First-principles data

α-cristobalite SiO2(101) with 2.4 OSiMe3 and 2.4 OH per nm², etch step (*O)Si(CH3)3 + HF(g) + H2O(g) → *OH + H2O(g) + SiF(CH3)3(g) (HF breaking the last Si-O back bond, with H2O as the proton's relay), 1.63 nm² cell by ωB97M-V//r²SCAN+rVV10 with a CCSD(T) cluster correction (remark: r2SCAN+rVV10 missed its lab check on barriers) => reaction barrier with respect to the adsorbed reactant 1.79 eV, transition-state energy relative to the separated reactants 0.50 eV, reverse reaction barrier with the products still adsorbed 1.64 eV